Calculated properties

Q: What does r2SCAN give for Ca₃Pa₂PuP₆ (C2/m, No. 12)?
A: The magnetic moment per atom is 0.47 μ_B/atom.

Task: estimate the r2SCAN+rVV10 result for BaYCuTe₂Se (Cmcm, No. 63).
Answer: EFG Vzz (Se) 10.1 ×10²¹ V/m² and quadrupole asymmetry parameter for selenium 0.58

Q: What does r2SCAN give for BaPd₂PtGa₄ (R3̄m, No. 166)?
A: The mean net atomic charge of Ba from Bader analysis is 1.22 e, the mean net atomic charge of Pd from Bader analysis is -0.72 e, the mean net atomic charge of Pt from Bader analysis is -1.00 e and the mean net atomic charge of Ga from Bader analysis is 0.30 e.

Q: What does r2SCAN give for TaFeIrAl (F4̄3m, No. 216)?
A: The C11 is 311 GPa, the C12 is 183 GPa and the C44 is 129 GPa.